{"compound": "cubic Ca3YAu4", "space_group": "Im-3m", "system": "Mg_Ca defect, 1 of 12 replaced", "method": "WC", "remark": "doubtful: it includes the strain energy of another functional's geometry", "ΔE_sub [eV]": 0.45}
{"compound": "cubic TaNbMoRh", "space_group": "F-43m", "system": "Ag_Rh defect, 1 of 8 replaced", "method": "HSE06", "remark": "doubtful: it includes the strain energy of another functional's geometry", "ΔE_sub [eV]": 2.28}
{"compound": "IrBi3O7", "space_group": "Cmcm", "system": "Se substituting for Bi (4-fold site), 1 in 12", "method": "PBEsol", "remark": "doubtful: the cell's symmetry or starting geometry may have kept it from a lower structure", "ΔE_sub [eV]": 2.70}
{"compound": "stannite-type Cu2ZnGeTe4", "system": "Co_Cu defect, 1 of 8 replaced", "method": "PBEsol", "remark": "doubtful", "ΔE_sub [eV]": 0.82}
{"compound": "trigonal MgCd5S6", "space_group": "P3m1", "system": "Te_S defect (site 2 of 6), 1 of 18 replaced", "method": "HSE06", "ΔE_sub [eV]": 0.68}
{"compound": "Ti4NbC4", "space_group": "I4/m", "system": "B substituting for C, 1 in 16", "method": "r²SCAN+D3(BJ)", "remark": "doubtful: it includes the strain energy of another functional's geometry", "ΔE_sub [eV]": 1.22}
{"compound": "LaPtAuGa2", "space_group": "Cmme", "system": "Ir substituting for Pt, 1 in 6", "method": "PBEsol", "ΔE_sub [eV]": 0.88}
{"compound": "triclinic Cd5Zn2Se3Te4", "space_group": "P1", "system": "Li_Cd defect (site 5 of 5), 1 of 10 replaced", "method": "r2SCAN", "ΔE_sub [eV]": -0.09}
{"compound": "Nb3TiC2Ge2", "space_group": "P3m1", "system": "V substituting for Ti, 1 in 4", "method": "r2SCAN", "ΔE_sub [eV]": 0.84}
{"compound": "tetragonal ZrIrRhIn", "space_group": "I-4m2", "system": "Co_Ir defect, 1 of 8 replaced", "method": "PET-OMat-S (machine-learned potential)", "ΔE_sub [eV]": 0.93}
{"compound": "monoclinic V5S8", "space_group": "C2/m", "system": "Br_S defect (site 2 of 3), 1 of 16 replaced", "method": "r2SCAN", "ΔE_sub [eV]": -0.21}
{"compound": "orthorhombic La2ZrO5", "space_group": "Cmcm", "system": "Y_La defect, 1 of 8 replaced", "method": "PBEsol", "ΔE_sub [eV]": -0.33}